Within r2SCAN, a (10-11)-oriented surface of CuCaAs (space group P6_3/mmc) (half a plane of Ca termination above Cu, from the bulk band edges) is found to have an ionization potential (IP) of 2.3 eV.
Within HSE06, a (010)-oriented surface of BiTe2 (space group C2/m) (BiTe2 termination above BiTe2, from the bulk band edges) is found to have an ionization potential (IP) of 5.0 eV.